First-principles data

With RPBE//rev-vdW-DF2, we obtain for AlH2(CH2CHCH2) adsorbed on the Al/Rh-terminated RhAl(110) surface (remark: the same calculation in rev-vdW-DF2 missed its lab check) an adsorption energy (negative values indicate binding) of -2.44 eV and an E_form (ref. Al(s), CH4(g), H2(g)) of 1.91 eV.

Calculations on dissociative electron attachment to gas-phase TiH2Cl2 yielding H⁻ and TiHCl2 with ωB97M-V//ωB97X-D3(BJ) (remark: not checked against measurements) yield a 0 K thermochemical threshold energy of 1.36 eV.

Calculations on an H atom (of a hydroxyl; nearest O at 0.970 and 2.40 Å; its O has In at 2.08 Å (which has 5 O), In at 2.19 Å (6 O)) at interstitial H (charge +1; as a hydroxyl; nearest metals In at 2.6 Å, In at 2.6 Å, Ga at 2.8 Å, In at 2.8 Å and In at 3.2 Å) in a-In-Ga-O (cation ratio In:Ga = 3:1) with HSE06 on r2SCAN geometries (remark: such values missed their lab check, which had only other elements; a learned potential made the glass; includes a lasting rearrangement of the glass) yield a ²H quadrupolar coupling constant (C_Q) of 0.289 MHz and an electric field gradient asymmetry parameter of 0.02.

Calculations on an O atom (bonded to 1 In and 2 Ga; 2.56 Å from the defect) at an O vacancy holding two H (charge 0; as two H on metals; the missing O was bonded to 1 In, 1 Ga and 2 Zn; nearest metals Ga at 1.8 Å, Zn at 2.0 Å, In at 2.2 Å, Zn at 2.3 Å and In at 3.6 Å) in a-InGaZnO4 cooled at a rate of 270 × 10¹² K/s with HSE06 on r2SCAN geometries (remark: such values missed their lab check; a learned potential made the glass) yield a C_Q(¹⁷O) of 5.36 MHz.

Calculations on an N atom (bonded to 3 Ga at 1.87 to 1.98 Å and 1 Al at 1.94 Å; 3.2 Å from the defect's centre; 6.1 Å into the Al0.25Ga0.75N from the interface at the N face (000-1) of Al0.25Ga0.75N) at an N vacancy (charge +3; 6.1 Å into the Al0.25Ga0.75N from the interface at the N face (000-1) of Al0.25Ga0.75N) in a stack of Al2O3/Al0.25Ga0.75N(0001) interface with HSE06 ΔSCF (remark: atoms' shifts narrowly missed their lab check; one small model of the interface; the glass has partly ordered) yield a N 1s XPS peak shift towards higher binding energy from the mean peak position inside defect-free Al0.25Ga0.75N of 1.39 eV.

Calculations on gaseous Ni(CO)2(NH3) (name: amminedicarbonylnickel) with ωB97X-D3(BJ) yield a zero point energy (ZPE) of 1.473 eV.

Calculations on the Cu(Hf) defect in monoclinic hafnium oxide (charge -2, spin 1/2, about C1 symmetry, nucleus: Cu with 4 O at 1.91 to 2.11 Å, part of the defect and with the most spin) with PBEsol on HSE06 geometries (remark: transition-metal guests' couplings missed their lab check; much of the isotropic part may be the PAW potential's error; the orbital term is left out, and may be large) yield a copper-63 isotropic hyperfine parameter of -225 MHz.

With r2SCAN + Boltzmann transport with a constant mean free path, we obtain for C49 HfSi2 [Cmcm] (r2SCAN structure, axes c < a < b) (remark: not checked against measurements) a transverse Lorentz-force magnetoresistance Δρ/ρ (mean over three axes, B × MFP = 100 T nm) of 2.0 %, a transverse Lorentz-force magnetoresistance Δρ/ρ (mean over three axes, B × MFP = 1000 T nm) of 55 %, a longitudinal orbital magnetoresistance Δρ/ρ at Bℓ = 100 T nm, averaged over three axes of 1.2 % and a longitudinal orbital magnetoresistance Δρ/ρ at Bℓ = 1000 T nm, averaged over three axes of 30 %.

With PBE0-D3(BJ) on r2SCAN+rVV10 geometries, we obtain for the reaction Al-O + NH3 → Al-NH2 + H-O of one molecule with one Al-O bond in Al2O3 glass (at one 1.88 Å bond picked for a low transition state, with the attacked Al bonded to 5 O, and the leaving O to 3 Al at angles of 94° and 131° to the bond) (remark: a learned potential made the glass) a calculated HOMO–LUMO gap at Γ of the initial molecule-free cell of 6.23 eV and a calculated cell bandgap at the Γ point with the molecule adjacent, prior to reaction of 6.19 eV.

With DFT-r2SCAN, we obtain for substitutional Cl at the O site in amorphous Ga2O3 (at an O site originally bonded to Ga at 1.86 Å, Ga at 1.94 Å, Ga at 2.05 Å, Ga at 2.08 Å) (remark: a learned potential made the glass; not checked against measurements; one site in one model; the ion has left its site, so it's more like an interstitial near a neutral vacancy; includes a lasting rearrangement of the glass; a lower form of another sort isn't counted) a transition level (+1/−1) below Ec of -0.19 eV.

Calculations on the dissociation of adsorbed BHF into adsorbed BF and H on Mo(110) with harmonic transition-state theory on r2SCAN+rVV10//rev-vdW-DF2 (remark: the same calculation in rev-vdW-DF2 missed its lab check on barriers) yield a log10 k_fwd (s⁻¹) at 200 °C of 12.8, a log10 k_fwd (s⁻¹) at 300 °C of 12.8, a log10 k_fwd (s⁻¹) at 400 °C of 12.8 and a lg(k_rev/s⁻¹) at 300 °C, site-normalised, unit coverages of 10.1.

Calculations on the gas-phase reaction BiH2(nPr) → BiH + C3H8 with ωB97M(2)//PBE0-D3(BJ) (remark: not checked against measurements; spin-orbit coupling is treated only roughly) yield a ΔrH(298 K) of -21.9 kJ/mol.

Calculations on orthorhombic nickel monoboride [#63] with r2SCAN + Boltzmann transport (remark: this method missed its lab check) yield a phonon-limited electrical resistivity along a at 373 K of 15.9 μΩ-cm, an electron-phonon resistivity at 373 K along [010] of 12.7 μΩ-cm, a phonon-limited electrical resistivity along c at 373 K of 11.1 μΩ-cm and a direction-averaged phonon-limited resistivity at 373 K of 12.9 μΩ-cm.

With ωB97M-V//ωB97X-D3(BJ), we obtain for the gas-phase ion-pair formation e⁻ + ZrCp → Zr⁺ + Cp⁻ + e⁻ (remark: not checked against measurements; a ground state's spin is unsure; an atom's spin-orbit lowering may be too small) a 0 K thermochemical threshold energy of 8.76 eV.

With ωB97X-D3(BJ), we obtain for gaseous NbCl4(NCO) (name: tetrachloro(isocyanato)niobium) a stockholder (Hirshfeld) charge on Nb of 0.81 e, a lowest net atomic charge on Cl from Hirshfeld population analysis of -0.20 e, a highest q_Hirshfeld among the Cl atoms of -0.13 e and a Hirshfeld charge on the isocyanato ligand of -0.23 e.

Calculations on the gas-phase reaction SiH2(OH2) → SiH2 + H2O with PBE0-D3(BJ) yield a r(Si-O), leaving ligand, reactant geometry of 2.063 Å, a total Wiberg-Mayer bond index to the leaving ligand of 0.40, a relaxed force constant of the cleaved bond, before cleavage of 67 N/m, a total Bader charge of the departing ligand in the reactant complex of 0.02 e and a De to unrelaxed fragments of 80 kJ/mol.

Calculations on wurtzite Al0.75Sc0.25N with Mg on 8.33% of the cation sites and Hf on 8.33% of the cation sites (stress-free, one quasi-random Al28Sc12Hf4Mg4N48 cell) with DFT (LDA) (remark: the same calculation in r2SCAN+rVV10 missed its lab check) yield an ε∞ perpendicular to c of 5.45 and a high-frequency dielectric constant parallel to the c axis of 5.82.

Calculations on a free pair of neutral cobalt and cadmium atoms (lowest electronic state found) with scalar-relativistic r2SCAN yield a HOMO level at 0.7 Å separation of -5.09 eV, a HOMO level at 0.8 Å separation of -5.03 eV, a HOMO level at 0.9 Å separation of -4.88 eV, a HOMO level at 1 Å separation of -4.72 eV, a HOMO level at 1.1 Å separation of -4.84 eV and a HOMO level at 1.2 Å separation of -4.09 eV.

Calculations on the gas-phase reaction Zn(iPr-amd)(C2H5) → ZnH(iPr-amd) + C2H4 (iPr-amd: N,N'-diisopropylacetamidinate) with r2SCAN-D4//PBE0-D3(BJ) (remark: not checked against measurements) yield a heat of reaction, ΔH, at 298 K of 103.6 kJ/mol.

Calculations on the band of the antisymmetric N-H stretch of weakly hydrogen-bonded NH2 bonded to Si (4 modes per cell) at the reacting site before the step N-H* + Hf(MeCp)2Me(OMe) → N-Hf(MeCp)2(OMe)* + CH4 on β-phase Si3N4 (0001) surface with areal densities of 6.0 NH2/nm² and 6.0 NH/nm² (1.5 nm² cell) with rev-vdW-DF2 (remark: not checked against measurements) yield an integrated IR absorption intensity per cell, polarised along the surface normal of 15 km/mol.

Calculations on a free-standing ZrO2 slab (parent phase: polar orthorhombic Pca21, orientation: (110), cation layers: 8) (polar axis c, with 5 H2O taken up on each face per 37 Å² cell) with r2SCAN+rVV10 (remark: not checked against measurements) yield a cation interlayer relaxation Δd_1,2 vs. bulk (counted from the surface inward, top and bottom averaged) of 1.8 %, a cation interlayer relaxation Δd_2,3 vs. bulk (counted from the surface inward, top and bottom averaged) of -1.0 %, a cation interlayer relaxation Δd_3,4 vs. bulk (counted from the surface inward, top and bottom averaged) of 1.4 % and a cation interlayer relaxation Δd_4,5 vs. bulk (counted from the surface inward, top and bottom averaged) of -0.7 %.

Calculations on an O vacancy in a stack of monoclinic HfO2(010) between TiN(001) electrodes with 7.5 more O per nm² (1.6 Å from the electrode's outer plane at interface 1, at a site bonded to 1 Hf + 1 Ti, 9.4×10¹³ per cm²) with DFT-PBEsol (remark: one site in one model; only metastable here) yield an electron transfer to the electrode from the defect (QTAIM/Bader), number of electrons of 0.83.

With B2GP-PLYP-D3(BJ)//ωB97X-D3(BJ), we obtain for the gas-phase dissociative ionization e⁻ + OtBu → Me2CO + CH3⁺ + 2 e⁻ (parent molecule: tert-butoxyl radical) (remark: not checked against measurements) a 0 K thermochemical threshold energy of 9.75 eV.

With r2SCAN+rVV10, we obtain for Ga-doped m-Hf0.5Zr0.5O2 (P21/c), 6.25 cat% Ga, with 1.56% compensating O vacancies (clamped to the polar phase's (111) plane at +2% biaxial strain, in its own lowest orientation, one quasi-random Hf15Zr15Ga2O63 cell) a mean Born dynamical charge of Ga of 3.49 e, a mean Born dynamical charge of Hf of 5.16 e, a mean Born dynamical charge of Zr of 5.25 e and a mean Born dynamical charge of O of -2.59 e.

Calculations on Ca-substituted wurtzite GaN, 6.25% on cation sites, with 2.08% of N sites vacant to compensate (stress-free, one quasi-random Ga45Ca3N47 cell, single domain) with DFT-HSE06 (remark: not checked against measurements) yield an elastic tensor component C11 of 312 GPa, an elastic tensor component C12 of 118 GPa, an elastic tensor component C13 of 95 GPa, an elastic tensor component C33 of 331 GPa and an elastic tensor component C44 of 86 GPa.

With PBE0-D3(BJ), we obtain for gaseous AuCl(PEt3) an Au-Cl internuclear separation (center-ligand) of 2.266 Å, an Au-P internuclear separation (center-ligand) of 2.227 Å, a q(Au) of the central atom, IAO of 0.29 e and a q(Au) of the central atom from Bader analysis of 0.05 e.

Calculations on Sb on Zr's site in HfZrO4 [P-1] (an ordered alloy) with DFT-r2SCAN yield a QTAIM charge of the Sb atom with the defect in the +1 charge state of 3.05 e and a QTAIM charge of the Sb atom with the defect in the -1 charge state of 2.07 e.

With r2SCAN+rVV10, we obtain for a C atom (bonded to 2 H, C and Al; C-C 1.54 Å, C-Al 1.98 Å) of intact adsorbed Al(iBu)3 on SiO2(101) (α-cristobalite, single SiOH: 4.9 nm⁻²) (coverage 0.61 per nm²) a bonded C–H distance of 1.10 Å and a height above the topmost non-hydrogen atom of the adsorbate-free surface of 2.6 Å.

Calculations on an O atom (neighbours Ga at 1.88 Å (which has 3 O), Zn at 1.96 Å (4 O), In at 2.24 Å (5 O), Zn at 2.31 Å (4 O); 2.24 Å from the defect) at an O vacancy (charge 0; the missing O was bonded to 2 In, 1 Ga and 1 Zn; nearest metals Ga at 1.5 Å, In at 1.9 Å, Zn at 2.0 Å, In at 2.6 Å and Ga at 3.0 Å) in amorphous In-Ga-Zn oxide (In:Ga:Zn = 3:1:2) with DFT-r2SCAN (remark: such values missed their lab check; a learned potential made the glass) yield a C_Q(¹⁷O) of -3.20 MHz and an electric field gradient asymmetry parameter of 0.73.

Calculations on carbon substituting for nitrogen at the 180-degree domain wall on (10-10) in wurtzite AlN (the zigzag inversion boundary IDB*, charge -1, one defect per 185 Å² of wall) with r2SCAN+rVV10 (remark: not checked against measurements; uncorrected for its images' field, which can attract the wall) yield a domain-wall binding energy of the defect (positive = bound) of 0.033 eV and an absolute energy difference between the two domains of 0.000 eV.

Calculations on gaseous SiH(NH2)3 (name: triaminosilane) with ωB97M-V//ωB97X-D3(BJ) yield a cation relaxation energy (E_relaxed − E_neutral geometry) of -0.57 eV.

Calculations on wurtzite GaN with Be on 2.08% of the cation sites and O on 2.08% of the anion sites (stress-free, one quasi-random Ga47BeN47O cell) with r2SCAN+rVV10 (remark: not checked against measurements) yield an a-axis lattice constant of 3.172 Å and a c-axis lattice parameter of 5.161 Å.